We ran PBE+D3(BJ) on a two-dimensional crystal of Sb8Se6Te5S (remark: doubtful) and found that its electron affinity (EA) is 3.91 eV.